DFT results

WC run on BaGeNi2Si (space group I4mm, no. 107) (remark: doubtful: it includes the strain energy of another functional's geometry) finished: formation energy = -0.5 eV/atom
MACE-MPA-0 (machine-learned potential) run on BaHfO6SnSr (space group F-43m, no. 216) finished: formation energy = -2.9 eV/atom